With HSE06 hybrid DFT, we obtain for Zr₆N₆TeS₂ [P3̄1m] a max. Γ phonon freq. (computed cell) of 677.6 cm⁻¹ and a mixing energy relative to Zr₂N₂Te and Zr₂N₂S in the P3̄m1 structure of 42.34 meV atom⁻¹. With SevenNet-0+D3(BJ) (machine-learned potential), we obtain for PbHg₃Se₄ [Pmn2₁] a max. Γ phonon freq. (computed cell) of 165.0 cm⁻¹.